DFT results

* BaPb4Te5 (space group Immm): DFT-PBEsol enthalpy of formation -0.64 eV atom⁻¹
* K2S3 (space group Cmc21), (100) surface, 14.3 Å film: hybrid DFT (HSE06) ⟨d_NN⟩ 2.502 Å, geometric slab thickness excluding atomic radii 14.06 Å, closest atom–atom distance 2.052 Å
* tetragonal ordered Sc4FeIn0.5Ga2.5 (space group I4/mmm): hybrid DFT (HSE06) electronic density of states near the Fermi level (within about 0.4 eV) 0.276 states/eV per atom
* hexagonal intermetallic TaW2 (space group P63/mmc): hybrid DFT (HSE06) volume per atom 17.3 Å^3/atom